Calculated properties

r²SCAN gives MgCuPdAu [Pmmm, #47] an E$_{form}$ of -0.46 eV/atom.
AM05 predicts that CaMgSe2 [R3m] has an E$_{form}$ of -1.61 eV/atom.
LDA predicts that Zr$_2$PbAsTe$_2$ [P$\bar{4}$m2, #115] has an E$_{form}$ of -0.76 eV/atom.
HSE predicts that RbPCl3F [P1] has an E$_{form}$ of -1.52 eV/atom.
r²SCAN gives ZrPtZn [P$\bar{6}$2m, #189] an E$_{form}$ of -0.91 eV/atom.
HSE gives Cd$_3$Pt$_4$Zn [I4/mmm, #139] an E$_{form}$ of -0.51 eV/atom.
rSCAN predicts that Al$_4$SeS$_3$Cl$_4$ [P3m1, #156] (remark: doubtful: it includes the strain energy of another functional's geometry) has an E$_{form}$ of -1.47 eV/atom.
Experimentally, Ca2Al2O5 (phase not stated) has a formation enthalpy of -704 kcal/mol (298 K). GGA-PBEsol predicts that brownmillerite-type C2A has an E$_{form}$ of -3.11 eV/atom.
vdW-DF2 gives PbSn4Se5 [R-3m] an E$_{form}$ of -0.51 eV/atom.
r²SCAN predicts that In$_2$Al$_2$GaP$_4$As [Imm2, #44] has an E$_{form}$ of -0.53 eV/atom.
r²SCAN+rVV10 predicts that TaNi$_6$Al [P4/mmm, #123] has an E$_{form}$ of -0.41 eV/atom.
GGA-PBEsol predicts that NbRu3RhAl3 [Amm2] has an E$_{form}$ of -0.73 eV/atom.
BLYP gives Sc$_3$Mn$_2$Pd [P4/mmm, #123] (remark: doubtful) an E$_{form}$ of -0.33 eV/atom.
SevenNet-l3i5+D3(BJ) (machine-learned potential) gives Zn$_2$HfTiO$_6$ [R3, #146] an E$_{form}$ of -2.53 eV/atom.
HSE gives HgZnSn$_2$P$_4$ [I$\bar{4}$, #82] an E$_{form}$ of -0.14 eV/atom.
SG4 gives Zr$_4$Au [I4/mmm, #139] an E$_{form}$ of -0.25 eV/atom.